ωB97X-D3(BJ) gives the gas-phase ligand exchange Ir(acac)(cod) + BH3 → IrH(cod) + BH2OC(CH3)(CHC(CH3)(O)) (acac: acetylacetonate, cod: 1,5-cyclooctadiene) a Ir-O distance (reacting bond in the first reactant) of 2.06 Å, a Ir-O Mayer bond order (reacting bond in the first reactant) of 0.87, a Hirshfeld charge on the Ir in the first reactant of 0.20 e, a B-H distance (reacting bond in the second reactant) of 1.20 Å, a B-H Mayer bond order (reacting bond in the second reactant) of 0.98 and a Hirshfeld charge on the B in the second reactant of 0.18 e.
ωB97X-D3(BJ) gives gaseous IrOCl4 (name: tetrachlorooxoiridium) a Ir-O distance of 1.672 Å, a shortest Ir-Cl distance (center to ligand) of 2.193 Å, a longest Ir-Cl distance (center to ligand) of 2.301 Å, a smallest Cl-Ir-Cl angle of 88 degrees, a largest Cl-Ir-Cl angle of 169 degrees and a smallest Cl-Ir-O angle of 95 degrees.
ωB97X-D3(BJ) gives the transition state of the gas-phase protolysis Ir(acac)(CO)2 + N2H4 → Ir(NH2NH)(CO)2 + Hacac (singlet path; Hacac: acetylacetone (enol), acac: acetylacetonate) a Ir-O distance (breaking bond) of 2.08 Å, a Ir-O Mayer bond order (breaking bond) of 0.34, a H-N distance (breaking bond) of 2.34 Å, a H-N Mayer bond order (breaking bond) of 0.07, a Ir-N distance (forming bond) of 2.02 Å and a Ir-N Mayer bond order (forming bond) of 0.75.
ωB97X-D3(BJ) predicts that gaseous IrO2F2⁺ (singlet, cation of: difluorodioxoiridium) has a Ir-O distance (center to ligand) of 1.647 Å, a Ir-F distance (center to ligand) of 1.824 Å, a F-Ir-F angle of 82 degrees, a F-Ir-O angle of 111 degrees and a O-Ir-O angle of 123 degrees.
ωB97X-D3(BJ) predicts that an intermediate of the gas-phase silylation Ir(acac)(CO)2 + SiH2Cl2 → Ir(SiHCl2)(CO)2 + Hacac (singlet, whose only reacting bonds are the old Ir-O and the new Ir-Si; Hacac: acetylacetone (enol), acac: acetylacetonate) has a Ir-O distance (bond that the reaction breaks) of 2.06 Å, a Ir-O Mayer bond order (bond that the reaction breaks) of 0.76, a H-Si distance (bond that the reaction breaks) of 2.62 Å, a H-Si Mayer bond order (bond that the reaction breaks) of 0.08, a Ir-Si distance (bond that the reaction forms) of 2.32 Å and a Ir-Si Mayer bond order (bond that the reaction forms) of 0.94.
ωB97X-D3(BJ) gives gaseous Ir(acac) (name: (acetylacetonato)iridium) a Ir-O distance (center to ligand) of 1.916 Å and a O-Ir-O angle of 101 degrees.
ωB97X-D3(BJ) gives the gas-phase oxygen transfer Ir(MeCp) + N2O → IrO(MeCp) + N2 a Ir-O distance (new bond in the first product) of 1.71 Å, a Ir-O Mayer bond order (new bond in the first product) of 2.09 and a Hirshfeld charge on the Ir in the first product of 0.15 e.
ωB97X-D3(BJ) predicts that gas-phase ligand exchange between Ir(acac)(CO)₂ and SiH₂Cl₂ forming IrCl(CO)₂ and SiH₂ClOC(CH₃)(CHC(CH₃)(O)) (acac: acetylacetonate) has a Ir-O distance (reacting bond in the first reactant) of 2.04 Å, a Ir-O Mayer bond order (reacting bond in the first reactant) of 0.94, a Hirshfeld charge on the Ir in the first reactant of 0.09 e, a Si-Cl distance (reacting bond in the second reactant) of 2.04 Å, a Si-Cl Mayer bond order (reacting bond in the second reactant) of 1.18 and a Hirshfeld charge on the Si in the second reactant of 0.35 e.